{"formula": "RuScYSi2", "sg": "I-4m2", "xc": "DFT (r2SCAN)", "interband ε_2 at 0.5 eV": 24, "interband ε_2 at 0.75 eV": 19, "interband ε_2 at 1 eV": 14, "interband ε_2 at 1.25 eV": 20, "interband ε_2 at 1.5 eV": 21, "interband ε_2 at 2 eV": 22}
{"formula": "Mo2VTa", "sg": "Pmma", "xc": "DFT (r2SCAN)", "interband ε_2 at 0.5 eV": 80, "interband ε_2 at 0.75 eV": 41, "interband ε_2 at 1 eV": 33, "interband ε_2 at 1.25 eV": 29, "interband ε_2 at 1.5 eV": 26, "interband ε_2 at 2 eV": 23}